Computed values

Sr2Ir2Ge2B (#12); r2SCAN meta-GGA; Im ε_inter at ħω = 0.5 eV 18; Im ε_inter at ħω = 0.75 eV 15; Im ε_inter at ħω = 1 eV 15; Im ε_inter at ħω = 1.25 eV 13; Im ε_inter at ħω = 1.5 eV 17; Im ε_inter at ħω = 2 eV 10
Zr6C5O (#12); r2SCAN meta-GGA; intraband plasma frequency 4.70 eV; root-mean-square Fermi velocity 7.20 ×10⁵ m/s; figure of merit ρ_0λ 16.4 ×10⁻¹⁶ Ω m²; minimum unscreened plasma frequency 4.48 eV; maximum plasma frequency 4.83 eV; ρλ product along the best axis 15.6 ×10⁻¹⁶ Ω m²
YVPd6 (#123); r2SCAN meta-GGA; Y 4d electron count per atom (filled states) 2.0; barycentre of the filled part of the Y 4d band referenced to the Fermi energy -2.94 eV; V 3d electron count per atom (filled states) 3.6; barycentre of the filled part of the V 3d band referenced to the Fermi energy -1.98 eV; Pd 4d electron count per atom (filled states) 9.3; barycentre of the filled part of the Pd 4d band referenced to the Fermi energy -2.89 eV
LaMg2GaSn (#107); r2SCAN meta-GGA; absolute value of the nuclear quadrupole coupling constant of magnesium 2.56 MHz; position of the highest-frequency peak in the magnesium NQR spectrum 0.692 MHz; electric field gradient V_zz at Ga 3.96 ×10²¹ V/m²; asymmetry parameter of the electric field gradient at Ga 0.00; absolute value of the nuclear quadrupole coupling constant of gallium 16.4 MHz; position of the highest-frequency peak in the gallium NQR spectrum 8.20 MHz
C12H8AgN3O3S (P-1); r2SCAN+rVV10 shifted to the HSE06 gap; refractive index n (λ → ∞) 1.93; electronic contribution to the dielectric constant 3.74; 589 nm refractive index 2.01; birefringence in the long-wavelength limit 0.479; birefringence Δn at 589 nm 0.574; Abbe's number 14
AgSn2 (#140); r2SCAN meta-GGA; real relative permittivity (n² − k²) at 633 nm -27; Im(ε) at 633 nm 27
LaNi4In (#65); r2SCAN meta-GGA; nearest-neighbour spacing d(Ni–Ni) 2.48 Å; shortest Ni–In distance 2.59 Å; shortest La–Ni distance 2.76 Å
BaLa2PdO5 (P4/mbm); r2SCAN meta-GGA; electron band mass 7.80 m0
TiTaPd2 (#123); r2SCAN meta-GGA; ⟨V_Bader⟩(Ti) 10.8 Å3; ⟨V_Bader⟩(Ta) 14.7 Å3; ⟨V_Bader⟩(Pd) 18.7 Å3
Li3ScIn2O6 (C2/m); r2SCAN shifted to the HSE06 gap; photon energy at which the direct absorption coefficient reaches 1 μm⁻¹ 4.97 eV; theoretical energy difference ΔE (absorption onset minus band gap) 0.34 eV; photon energy at which the direct absorption coefficient reaches 10 μm⁻¹ 5.41 eV; 589 nm absorption coefficient due to k-conserving transitions 0.00 per μm; theoretical maximum power conversion efficiency of a 0.5 μm thick solar cell from direct absorption 0.0 %
LiCoSe2 (#164); r2SCAN meta-GGA; in-plane (ab) electron effective mass 0.70 m0; electron mass parallel to the c-axis 0.98 m0
WCo3Al2 (P4/mmm); r2SCAN meta-GGA; C11 319 GPa; C12 61.1 GPa; C13 139 GPa; C33 301 GPa; C44 175 GPa; C66 133 GPa
U2Ti (#191); r2SCAN meta-GGA; resistivity–mean free path product along the worst axis 11.3 ×10⁻¹⁶ Ω m²
C6H7NO2 (#2); r2SCAN+rVV10; N 2p electron count per atom (filled states) 3.6; normalized first moment of the occupied N 2p projected density of states about the VBM -3.50 eV
Ba3MnTa2O9 (P-3m1); r2SCAN+U; C11 261 GPa; C12 92.6 GPa; C13 87.3 GPa; C33 269 GPa; C44 72.2 GPa; C14 8.4 GPa
Mn2Pd8As (Immm); r2SCAN meta-GGA; E_form -0.35 eV atom⁻¹
La7Ir5In6Ge3 (P-6); r2SCAN meta-GGA; Ge 4p electron count per atom (filled states) 2.9; barycentre of the filled part of the Ge 4p band referenced to the Fermi energy -2.50 eV
K3AcU2O9 (#164); r2SCAN meta-GGA; E_form -3.05 eV atom⁻¹
AuGeSe3 (#12); r2SCAN+rVV10; resistivity–mean free path product along the worst axis 309 ×10⁻¹⁶ Ω m²
Cd4Te3O11(TeO3) (P-1); r2SCAN + spin-orbit coupling; VB spin splitting 0.00 meV; coefficient α of the SOC-induced valence-band spin splitting 0.00 eV Å; SOC-induced conduction-band spin splitting 0.00 meV; linear spin-splitting coefficient of the conduction band 0.00 eV Å
LaRu2Ga2B (#123); r2SCAN meta-GGA; resistivity–mean free path product along the worst axis 34.7 ×10⁻¹⁶ Ω m²
Ta3CuAl2C (#227); r2SCAN meta-GGA; intraband plasma frequency 2.14 eV; root-mean-square Fermi velocity 2.55 ×10⁵ m/s; figure of merit ρ_0λ 31.1 ×10⁻¹⁶ Ω m²
Ca8Pt2Au3 (Cmmm); r2SCAN meta-GGA; intraband plasma frequency 2.62 eV; root-mean-square Fermi velocity 3.55 ×10⁵ m/s; figure of merit ρ_0λ 29.2 ×10⁻¹⁶ Ω m²; minimum unscreened plasma frequency 2.59 eV; maximum plasma frequency 2.66 eV; ρλ product along the best axis 26.7 ×10⁻¹⁶ Ω m²
SrPt2Sn2 (P4/nmm); r2SCAN meta-GGA; shortest Pt–Sn distance 2.66 Å; shortest Sr–Pt distance 3.49 Å
Pd4Au3 (#71); r2SCAN meta-GGA; Im ε_inter at ħω = 3 eV 11; Im ε_inter at ħω = 5 eV 5.0
LaPdZn11 (#12); r2SCAN meta-GGA; width of the energy range where the principal components of Re ε differ in sign 0.00 eV; average interband ε₂ between 800 and 2500 nm 53
Y2Co2Ag (#127); r2SCAN meta-GGA; small-sphere absorption in water over the 400–700 nm range 17 μm²/μm³; small-sphere absorption in water over the 700–1350 nm range 5.5 μm²/μm³
MgNiPdSn (#216); r2SCAN meta-GGA; small-sphere absorption in water over the 400–700 nm range 18 μm²/μm³; small-sphere absorption in water over the 700–1350 nm range 11 μm²/μm³
Pb3PoO4Br2 (#38); r2SCAN meta-GGA; shortest Po–O distance 2.12 Å; shortest Pb–O distance 2.41 Å; shortest Pb–Br distance 3.35 Å
Ag2MgF4 (#139); r2SCAN meta-GGA; band-gap shift per unit pressure -4.0 meV/GPa; theoretical volume deformation potential of the band gap a_V 0.32 eV; theoretical hydrostatic deformation potential of the lowest direct gap (dE/d ln V) -0.11 eV; incompressibility K 80.4 GPa
Ti2V5Mo2 (#12); r2SCAN meta-GGA; Ti 3d partial density of states at the Fermi level per eV per Ti atom 0.89; V 3d partial density of states at the Fermi level per eV per V atom 1.03; Mo 4d partial density of states at the Fermi level per eV per Mo atom 0.54
MgNb3Ir4 (#123); r2SCAN meta-GGA; spectral reflectance R(λ) at 450 nm 59 %; spectral reflectance R(λ) at 550 nm 58 %; spectral reflectance R(λ) at 633 nm 54 %; spectral reflectance R(λ) at 650 nm 54 %